Computed values

gaseous SbCl2 (name: antimony dichloride) was studied in CCSD(T)//ωB97X-D3(BJ) (remark: not checked against measurements; a ground state's spin is unsure), where its adiabatic electron affinity equals 1.89 eV and its anion VDE equals 1.98 eV.